compound & space group & case & method & remark & result \\
\hline
hexagonal Mo1 Ni5 & P-62m & - & DFT (PBEsol) & - & near-Fermi-level density of states (DOS, window half-width ≈ 0.2 eV) 1.158 states/eV per atom; G_VRH 87.34 GPa; Young's modulus (Voigt–Reuss–Hill average) 234.8 GPa; C11 391.0 GPa; C12 202.7 GPa; C13 160.8 GPa \\
tetragonal As1 Ga5 Sb4 & I-4m2 & on the lattice of In5AsSb4 & r2SCAN meta-GGA & - & near-Fermi-level density of states (DOS, window half-width ≈ 0.2 eV) 0.039 states/eV per atom \\
tetragonal Hf1 N1 Sc2 Zn1 & P4/mmm & - & N12 & - & near-Fermi-level density of states (DOS, window half-width ≈ 0.2 eV) 0.374 states/eV per atom \\
hexagonal Cu1 Sn1 Ti1 & P63mc & - & r2SCAN meta-GGA & - & near-Fermi-level density of states (DOS, window half-width ≈ 0.2 eV) 0.494 states/eV per atom \\
orthorhombic As3 S1 Sc4 & Cmmm & on the lattice of Sc4As3Se & r2SCAN meta-GGA & - & near-Fermi-level density of states (DOS, window half-width ≈ 0.2 eV) 0.245 states/eV per atom \\
tetragonal Sc1 Sn1 Te1 & P4/nmm & -0.5% biaxial strain in the (001) plane & TM & - & near-Fermi-level density of states (DOS, window half-width ≈ 0.2 eV) 0.478 states/eV per atom; ΔE vs. the undeformed cell 0.686 meV atom⁻¹; ⟨σ_∥⟩ (tension positive) -0.802 GPa \\
tetragonal Mo2 V1 & I4/mmm & - & DFT-LDA & - & near-Fermi-level density of states (DOS, window half-width ≈ 0.2 eV) 0.531 states/eV per atom; average Fermi velocity 7.018 10⁵ m/s \\
ZrCoNi4 & F-43m & at 2.5 GPa & HSE06 hybrid DFT & - & near-Fermi-level density of states (DOS, window half-width ≈ 0.2 eV) 0.360 states/eV per atom; near-E_F spin polarization -27.34 %; maximum spin magnetic moment on a single atom 1.916 Bohr magnetons \\
orthorhombic Co1 Cu1 Pt1 & Imm2 & - & DFT (PBEsol) & - & near-Fermi-level density of states (DOS, window half-width ≈ 0.2 eV) 1.028 states/eV per atom; average Fermi velocity 2.917 10⁵ m/s; near-E_F spin polarization -68.00 %; maximum spin magnetic moment on a single atom 1.824 Bohr magnetons \\
hexagonal Ca1 Sn1 Zn1 & P63mc & at 0.5 GPa & MS2 & - & near-Fermi-level density of states (DOS, window half-width ≈ 0.2 eV) 0.123 states/eV per atom \\
rhombohedral Ca1 Ga1 Ir1 Si1 & R3m & - & DFT (PBEsol) & - & near-Fermi-level density of states (DOS, window half-width ≈ 0.2 eV) 0.487 states/eV per atom; average Fermi velocity 6.174 10⁵ m/s; G_VRH 42.78 GPa; Young's modulus (Voigt–Reuss–Hill average) 111.0 GPa; C11 193.2 GPa; C12 105.1 GPa \\
monoclinic Ir1 Se4 Sn1 & C2/m & +1.6% biaxial strain in the (100) plane & vdW-DF3-opt2 & - & near-Fermi-level density of states (DOS, window half-width ≈ 0.2 eV) 0.667 states/eV per atom \\
tetragonal Ag3 Au1 & I4/mmm & - & AM05 & - & near-Fermi-level density of states (DOS, window half-width ≈ 0.2 eV) 0.266 states/eV per atom; average Fermi velocity 12.93 10⁵ m/s \\
monoclinic Ni1 Rh1 Ru2 & P2/m & - & DFT (PBEsol) & doubtful: the average over energy may be far from the value at the Fermi level itself, and can even change the other way & near-Fermi-level density of states (DOS, window half-width ≈ 0.2 eV) 1.327 states/eV per atom \\
Heusler LuPd2Sn & - & - & OFR2 & - & near-Fermi-level density of states (DOS, window half-width ≈ 0.2 eV) 0.431 states/eV per atom; average Fermi velocity 5.808 10⁵ m/s \\
hexagonal ScRuSi & - & - & r2SCAN meta-GGA & - & near-Fermi-level density of states (DOS, window half-width ≈ 0.2 eV) 0.219 states/eV per atom \\